Simulation summary

Crystal & System & Functional & Remark & Result \\
\hline
missing O atom near the interface of amorphous Al$_2$O$_3$ with amorphous InGaZn$_4$O$_7$ & 0.2 Å into the amorphous Al2O3 from interface 1, at a site bonded to 1 Al + 1 Ga + 2 Zn & HSE & one site in one model; one charge is only metastable; a nearby site is lower; a lower state of another sort isn't counted; not converged with the cell's size; a lower structure may be missing; this method missed its lab check; includes rebonding & vertical CTL (+1 → +2) referenced to the VBM of a-InGaZn$_4$O$_7$ 1.02 eV; relaxation energy after the vertical transition from charge +1 to +2 1.88 eV; ΔQ (+2/+1) 10.4 amu^½ Å \\
missing O atom near the interface of amorphous HfO$_2$ with amorphous InGaZn$_4$O$_7$ & 6.6 Å into the amorphous InGaZn4O7 from interface 2, at a site bonded to 1 Ga + 1 In + 2 Zn & HSE & one site in one model; a metastable level; the glass itself may hold the carrier; this method missed its lab check; includes rebonding & vertical CTL (+1 → 0) referenced to the VBM of a-InGaZn$_4$O$_7$ 3.00 eV; relaxation energy after the vertical transition from charge +1 to 0 1.02 eV; vertical CTL (0 → +1) referenced to the VBM of a-InGaZn$_4$O$_7$ 0.70 eV; relaxation energy after the vertical transition from charge 0 to +1 1.27 eV; ΔQ (+1/0) 10.0 amu^½ Å \\